RPBE//rev-vdW-DF2 predicts that O2 adsorbed on Cl-precovered Rh(111) with 4.0 Cl atoms per nm² (surface cell area 1.01 nm²) (remark: the same calculation in rev-vdW-DF2 missed its lab check on clean surfaces) has an adsorption energy E_ads (negative = bound) of -0.72 eV.